Simulation summary

With DFT-PBEsol, we obtain for Fe$_3$Ni$_5$ in Cmmm an average DOS within approximately ±0.2 eV of the Fermi level of 0.768 states/eV per atom, a near-E$_F$ spin polarization of -56.88 % and a largest atomic spin magnetic moment of 2.697 μB. Calculations on Au$_5$Co in Cmmm (using the Ir$_5$Co cell parameters) with DFT (r2SCAN) yield an average DOS within approximately ±0.2 eV of the Fermi level of 0.523 states/eV per atom, a near-E$_F$ spin polarization of -55.63 % and a largest atomic spin magnetic moment of 1.828 μB. Calculations on CrFe$_5$Zn$_2$ in I4/mmm with rVV10 (remark: doubtful) yield an average DOS within approximately ±0.2 eV of the Fermi level of 0.677 states/eV per atom, a near-E$_F$ spin polarization of -21.01 %, a VRH shear modulus G of 97.21 GPa, an aggregate Young's modulus Y (VRH) of 243.7 GPa, an elastic constant C$_{11}$ of 251.5 GPa and an elastic constant C$_{12}$ of 142.0 GPa. With PBEsol+SOC, we obtain for Al$_4$CoPd$_3$Sr$_2$ in P$\bar{4}$m2 an average DOS within approximately ±0.2 eV of the Fermi level of 0.590 states/eV per atom, a largest atomic spin magnetic moment of 0.466 μB and a maximum absolute m$_{orb}$ over all atomic sites of 0.027 μB.